La3ZnSn2 [Cmcm], element: Zn; PBEsol, harmonic; root-mean-square displacement of Zn along one axis at 298 K by PBEsol 0.124 Å